First-principles data

r2SCAN gives ZrFeRhGa (1 1 0) (space group F-43m, cubic) (film thickness 4.3 Å) an E_vac − E_F of 3.94 eV.
PBEsol gives DyCuOSe (1 0 1) (space group P4/nmm, tetragonal) (film thickness 3.5 Å) (remark: not the ground state) an E_vac − E_F of 4.08 eV.
r2SCAN predicts that CaLa2Ir (11-20) (space group R-3m, rhombohedral) (film thickness 8.3 Å) has an E_vac − E_F of 2.82 eV.
r2SCAN+SOC predicts that LaAu2GaSn (1 0 0) (space group P4/nmm, tetragonal) (film thickness 4.5 Å) has an E_vac − E_F of 3.67 eV.
PBEsol gives LaZrCu (0 0 1) (space group Cmcm, orthorhombic) (film thickness 9.9 Å) an E_vac − E_F of 3.45 eV.
r2SCAN+rVV10 predicts that the (001) surface of Hf3CoGe2 (space group Pnma) (15.4 Å film) has an E_vac − E_F of 4.32 eV.
PBEsol predicts that Ca3In3Sn2 (0 1 0) (space group Cmcm, orthorhombic) (film thickness 11.6 Å) has an E_vac − E_F of 3.13 eV.
PBEsol predicts that Ta3Te4 (0001) (space group P6_3/m, hexagonal) (film thickness 5.3 Å) has an E_vac − E_F of 4.46 eV.
HISS predicts that ScCu3Ga2 (10-10) (space group P6_3/mmc, hexagonal) (film thickness 3.6 Å) has an E_vac − E_F of 4.09 eV.
r2SCAN predicts that Y2CuTe (1 0 0) (space group Cmcm, orthorhombic) (film thickness 8.1 Å) has an E_vac − E_F of 3.30 eV.
PBEsol gives Rb2RuI6 (1 1 1) (space group Fm-3m, cubic) (film thickness 6.4 Å) an E_vac − E_F of 5.31 eV.
r2SCAN+rVV10 predicts that Mo2CrRuN4 (11-20) (space group P3m1, trigonal) (film thickness 4.2 Å) has an E_vac − E_F of 4.30 eV.
LDA gives MgAgSn (1 1 0) (space group I4/mmm, tetragonal) (film thickness 9.0 Å) an E_vac − E_F of 3.94 eV.
HSE03 predicts that the (10-10) surface of Zr8NO2 (space group P-3m1) (11.7 Å film) has an E_vac − E_F of 3.13 eV.
vdW-DF-cx gives a (001)-oriented film of Rh2Ni3 (~13 Å thick ({110} of the parent cubic lattice)) an E_vac − E_F of 4.44 eV.
r2SCAN+SOC predicts that Ta3Pd (1 0 0) (space group Cmmm, orthorhombic) (film thickness 6.9 Å) has an E_vac − E_F of 4.08 eV.
r2SCAN gives the (10-10) surface of MoNi3 (space group P63/mmc) (13.0 Å film) an E_vac − E_F of 4.63 eV.
r2SCAN gives Hf4Sb2AsP (11-20) (space group P-3m1, trigonal) (film thickness 9.5 Å) an E_vac − E_F of 4.06 eV.
optB88-vdW predicts that Ca3Au4Ge2 (0 0 1) (space group C2/m, monoclinic) (film thickness 15.9 Å) has an E_vac − E_F of 3.92 eV.
LDA predicts that Ba2Mg2ScBi4 (0 0 1) (space group C2/m, monoclinic) (film thickness 14.4 Å) has an E_vac − E_F of 2.12 eV.
PBEsol predicts that Sr2MnO3F (1 0 0) (space group P4/nmm, tetragonal) (film thickness 9.5 Å) (remark: not the ground state) has an E_vac − E_F of 2.50 eV.
HSE06 gives Ag3CuIn (1 0 0) (space group Pnma, orthorhombic) (film thickness 13.9 Å) an E_vac − E_F of 4.19 eV.
PBEsol gives the (110) surface of YbPtSb (space group F-43m) (9.2 Å film) an E_vac − E_F of 3.63 eV.
PBEsol gives BaFeCoP2 (1 0 0) (space group I-4m2, tetragonal) (film thickness 5.6 Å) an E_vac − E_F of 3.80 eV.
HSE06 predicts that Zr2PdAl3 (10-10) (space group P6_3/mmc, hexagonal) (film thickness 9.2 Å) has an E_vac − E_F of 3.73 eV.
PBEsol gives BaCuSn3 (1 0 0) (space group I4mm, tetragonal) (film thickness 7.3 Å) an E_vac − E_F of 3.76 eV.
LDA gives the (010) surface of PdGa3Sn (space group P21/m) (7.8 Å film) an E_vac − E_F of 4.44 eV.
r2SCAN gives a (101)-oriented film of Ti5Sb3 (thickness ≈ 7 Å, Nb substituted for the outermost Ti) an E_vac − E_F of 4.05 eV.
LDA predicts that NiCo2Se4 (0 1 0) (space group C2/m, monoclinic) (film thickness 5.3 Å) has an E_vac − E_F of 5.28 eV.
PBEsol gives Ir (0001) (space group P6_3/mmc, hexagonal) (film thickness 11.1 Å) an E_vac − E_F of 5.70 eV. Experiment gives Ir (fcc, Fm-3m) a work function of 5.27 eV.
r2SCAN+SOC gives Mg4Sc3Ag (1 1 0) (space group P4/mmm, tetragonal) (film thickness 4.9 Å) an E_vac − E_F of 3.68 eV.
BEEF-vdW gives Nb4AlC2P (11-20) (space group P-6m2, hexagonal) (film thickness 7.9 Å) an E_vac − E_F of 3.97 eV.